Computed values

HSE06 predicts that B19 TiPd [Pmma] (+3.38% shear strain between [001] and [100]) has a density of states within about 0.2 eV of the Fermi level of 0.764 states/eV per atom, a mean Fermi velocity of 3.920 10⁵ m/s, an energy relative to the unstrained cell of 1.872 meV/atom and a shear stress of 1.240 GPa.
AM05 predicts that Zr4SbC2As [P-6m2] (remark: doubtful: the average over energy may be far from the value at the Fermi level itself, and can even change the other way) has a density of states within about 0.2 eV of the Fermi level of 0.468 states/eV per atom.
SG4 predicts that niobium silicide (NbSi2) [Cmcm] has a density of states within about 0.2 eV of the Fermi level of 0.428 states/eV per atom.
LDA predicts that HfTaSnSe6 [P3m1] has a density of states within about 0.2 eV of the Fermi level of 0.293 states/eV per atom.
mBEEF predicts that α-Co [P6_3/mmc] (uniaxial strain ∥ [1-100]: +1%) has a density of states within about 0.2 eV of the Fermi level of 0.798 states/eV per atom, a spin polarisation near the Fermi level of -68.70 %, a largest spin moment on one atom of 1.765 μB, an energy relative to the unstrained cell of -0.138 meV/atom and a uniaxial stress, positive in tension of 1.312 GPa. Experimentally, unstrained Co (P63/mmc) has an ordered moment of 1.72 μB (for Co, 0 K, neutron diffraction).
r²SCAN-L predicts that ordered Sc2P0.5As0.5Bi [P2/m] (+5.4% shear deformation between [010] and [001]) has a density of states within about 0.2 eV of the Fermi level of 0.244 states/eV per atom.
LDA predicts that Fe5Ga [Cmmm] (-1.6% biaxial strain in the (001) plane) has a density of states within about 0.2 eV of the Fermi level of 0.937 states/eV per atom, a spin polarisation near the Fermi level of -12.33 % and a largest spin moment on one atom of 2.268 μB.
TPSS gives the Mg-Ni-In compound MgNi2In [P6_3/mmc] (remark: doubtful) a density of states within about 0.2 eV of the Fermi level of 0.602 states/eV per atom.
PBEsol gives nickel cadmium antimonide (Ni4CdSb) [C2/m] a density of states within about 0.2 eV of the Fermi level of 0.743 states/eV per atom, a shear modulus (Hill average) of 27.30 GPa, a Young's modulus (Hill average) of 77.63 GPa, a Poisson's ratio (Hill average) of 0.422, a longitudinal speed of sound in a polycrystal of 4.528 km/s and a transverse speed of sound in a polycrystal of 1.667 km/s.
r2SCAN gives CuAu I (uniaxial strain ∥ [001]: -2.4%) a density of states within about 0.2 eV of the Fermi level of 0.288 states/eV per atom.
LDA gives ordered Cs0.5K0.5InPb [P4mm] (+3.38% shear deformation between [100] and [001]) (remark: doubtful) a density of states within about 0.2 eV of the Fermi level of 0.173 states/eV per atom.
HSE06 gives magnesium gold zinc selenide (MgAuZn2Se4) [I-42m] (+1.2% isotropic strain within the (001) plane) a density of states within about 0.2 eV of the Fermi level of 0.558 states/eV per atom, an energy relative to the unstrained cell of 1.202 meV/atom and a mean in-plane stress, positive in tension of 0.574 GPa.
PBEsol predicts that barium gold silicide (BaAu2Si2) [I4/mmm] has a density of states within about 0.2 eV of the Fermi level of 0.371 states/eV per atom, a shear modulus (Hill average) of 44.47 GPa, a Young's modulus (Hill average) of 114.7 GPa, an elastic constant C11 of 142.2 GPa, an elastic constant C12 of 51.38 GPa and an elastic constant C13 of 72.30 GPa.
r2SCAN predicts that the Ba-Ru compound Ba2Ru [P6_3mc] has a density of states within about 0.2 eV of the Fermi level of 0.754 states/eV per atom.
WC+SOC predicts that the Ti-Zn-Ga compound Ti3Zn2Ga [P4/mmm] (+1.5% isotropic strain within the (001) plane) has a density of states within about 0.2 eV of the Fermi level of 0.978 states/eV per atom.
PBEsol gives Fe2BaPAs [I4mm] (uniaxial strain ∥ [100]: +1.5%) a density of states within about 0.2 eV of the Fermi level of 0.556 states/eV per atom, an energy relative to the unstrained cell of 1.746 meV/atom and a uniaxial stress, positive in tension of 2.151 GPa.